HSE06-D3//r2SCAN+rVV10 gives SiH(NMe2)3 adsorbed on amorphous Al2O3 with 7.2 OH per nm² (adsorbed as the whole molecule, 0.90 per square nanometre) (remark: not checked against measurements; one small patch, and a learned potential made the glass; the surface is metastable, as it has a lower form) an energy of adsorption, negative when adsorption is favorable of -1.42 eV.